formula, space group, theory, remark, formation enthalpy [eV per atom]
ordered RuGe0.25Si0.75, R3, LDA, doubtful: it includes the strain energy of another functional's geometry, -0.56